Simulation summary

DFT-PBEsol gives rhombohedral Ru₄Pb₃Si (space group No. 146) a volume of 17.2 Å³ per atom.
DFT (r2SCAN) predicts that tetragonal La₂ScAlO₆ (space group No. 87) has a volume of 12.0 Å³ per atom.